Simulation summary

Formula & Space group & Case & Functional & Remark & Result \\
\hline
disilicon dinitride oxide & Cmc2$_{1}$ & manganese interstitial defect & r2SCAN & - & d$_{NN}$(Mn–N) at q = -1 2.32 Å; d$_{NN}$(Mn–N) at q = -2 2.03 Å \\
gallium(III) nitride & - & manganese interstitial defect & DD-RSH-CAM & this charge state isn't settled & d$_{NN}$(Mn–N) at q = +2 2.04 Å \\